DFT results

r2SCAN gives a free-standing 0.43 nm diameter [110] nanowire of tetragonal AsNb [I41md, tetragonal] (4 atoms per unit cell, composition Nb2As2) (remark: this method missed its lab check on elements' work functions; magnetic here, unlike the bulk, perhaps spuriously) a workfunction ϕ of 4.48 eV. rev-vdW-DF2 predicts that NH-covered Si-terminated PtSi(011) (cell axes b < a < c) (1.58 nm² of surface per periodic cell) (remark: the surface itself rearranges; may be far too high, as forms that rebuild the surface were set aside) has an electron work function at a surface coverage of 10.1 nm⁻² of 4.04 eV, a mean atoms-in-molecules (Bader) net charge per adsorbate at 10.1 per square nanometre of -1.28 e, an electron work function at a surface coverage of 13.3 nm⁻² of 4.92 eV and a mean atoms-in-molecules (Bader) net charge per adsorbate at 13.3 per square nanometre of -1.22 e.